First-principles data

Compound, Symmetry, Case, Method, Electron effective mass [m_e]
In4TeSeS2, -, "sheet, +1% uniaxial strain in its plane, at right angles to a shortest lattice vector", DFT-PBE, 0.21
ordered Mg0.75Cd0.25O, "Pm-3m, #221", +1% (001) biaxial strain, DFT-PBEsol, 0.25
orthorhombic tantalum(V) nitride, -, -0.8% (001) biaxial strain, DFT-PBE, 0.40
LiZnP, F-43m, -2% biaxial strain in the (001) plane, mBJ, 0.34